Task: estimate the PBEsol result for CsCr5Se8 in C2/m (at 0.5 GPa).
Answer: largest spin moment on one atom 2.951 μB

Task: estimate the HSE06 result for Mo2TaNbAs6 in Cm.
Answer: volume 18.0 Å³ per atom

Task: estimate the PET-MAD-S 1.6 (machine-learned potential) result for In2Al4P3Sb3 in P3m1 (-3% equibiaxial strain in (0001)).
Answer: volume 25.3 Å³ per atom

Task: estimate the HSE06 result for LaAu in R-3m.
Answer: computed band gap 0.00 eV

Task: estimate the PBEsol+U result for Cs3ScF6 in Fm-3m (remark: doubtful).
Answer: hole mass (harmonic mean over directions) 1.740 m_e

Task: estimate the PBEsol result for BaGdFe4O7 in I-4.
Answer: density 5.932 g/cm³, mean distance to the nearest neighbour 2.016 Å, lattice constant a 6.218 Å, lattice constant c 9.121 Å and mean distance from the Gd site to its 6 nearest neighbours 2.271 Å

Task: estimate the TM result for CaMnRhP2 in I-4m2.
Answer: density of states within about 0.2 eV of the Fermi level 0.420 states/eV per atom

Q: What does r2SCAN give for gamma-MoNi3 (+2.4% equibiaxial strain in (010))?
A: The density of states within about 0.2 eV of the Fermi level is 0.672 states/eV per atom, the energy relative to the unstrained cell is 18.50 meV/atom and the mean in-plane stress, positive in tension is 10.50 GPa.